r²SCAN on HSE06 geometries gives a missing O atom complexed with Ge substituting for Al (V_O–Ge_Al) in corundum (aluminum oxide) (charge -2, spin 1/2, about C1 symmetry, nucleus: Al with 5 O at 1.78 to 2.19 Å, 2.36 Å from the atom with the most spin) (remark: the isotropic part lacks core polarization) an isotropic ²⁷Al HFCC of 103 MHz and a ²⁷Al anisotropic hyperfine constant b (A∥ = a + 2b) of 6.20 MHz.